First-principles data

RbBe4As3 in P4/mmm, neutral As vacancy (8-fold site), 64-atom cell, from the pure elements / r2SCAN (remark: doubtful) / formation energy 3.2 eV
MgSc4Al5(101) slab in P4/mmm, t_film = 9.3 Å / HSEsol / electronic DOS in a window of about ±0.2 eV centered on the Fermi energy 0.535 states/eV per atom
barium titanate in C222_1, Hf dopant on a Ba site (Hf_Ba) (site 1 of 2), substituted fraction x = 1/6 / PBEsol / substitutional energy 2.1 eV
MnBiNbO5 in P1 / HSE06 / theoretical largest Eg near the Fermi energy 3.884 eV / theoretical electronic gap between occupied and empty levels 3.884 eV / maximum spin magnetic moment on a single atom 4.386 Bohr magnetons
Ba4PdCuZn2 in P-6m2 / r2SCAN / electronic DOS in a window of about ±0.4 eV centered on the Fermi energy 0.853 states/eV per atom
In2GaAs3 in Cmc21 / PET-OMat-S (machine-learned potential) / atomic volume 28 Å³ per atom
Sn2Ge7C3 in Cm / HSE03 / electronic DOS in a window of about ±0.4 eV centered on the Fermi energy 0.039 states/eV per atom
Mg6Pt5Ag(001) slab in P2/m, t_film = 20.5 Å / BLYP / electronic DOS in a window of about ±0.2 eV centered on the Fermi energy 0.282 states/eV per atom
AuCu2GaTe4 in I-42m / r2SCAN / lattice parameter a 6.054 angstrom / c 11.91 angstrom
La5NO2Se4 in C2/m / PBEsol / E_form -2.5 eV/atom
BaMgY2O5 in Immm / HSE06 / lattice parameter a 3.762 angstrom / lattice parameter b 5.763 angstrom / c 11.33 angstrom / D_calc 5.668 g/cm^3 / mean NN distance 2.205 angstrom / minimum atomic pair distance r_min 1.881 angstrom
Cd2Si2Sb3As in C2 / r2SCAN / harmonic average of the effective mass of holes over crystal directions 0.096 m0 / G_Hill 27.58 GPa / modulus of elasticity (Hill average) 70.86 GPa / alloy formation enthalpy from the I-42d parent compounds CdSiAs2 and CdSiSb2 12.96 meV atom⁻¹ / Poisson's ratio (Voigt–Reuss–Hill average) 0.285 / longitudinal sound speed in the polycrystalline material 4.190 km s⁻¹
Ba2SrRuO6 in R-3 / r2SCAN (remark: not the ground state) / lattice parameter a 6.092 angstrom / c 14.51 angstrom
ordered Sr0.5Ca1.5Zn in P4mm, Al dopant on a Zn site (Al_Zn) (next to 4 Ca and 4 Sr), substituted fraction x = 1/8 / r2SCAN+D3(BJ)-ATM+SOC / electronic DOS in a window of about ±0.4 eV centered on the Fermi energy 0.755 states/eV per atom
In4BiSb3 in P-43m / HSE06 (remark: doubtful: it includes the strain energy of another functional's geometry) / alloy formation enthalpy from the F-43m parent compounds InSb and InBi 3.856 meV atom⁻¹
MgHg2Te3(010) slab in Imm2, t_film = 13.8 Å / LAK (remark: doubtful: it includes the strain energy of another functional's geometry) / γ_surf 0.2 J/m2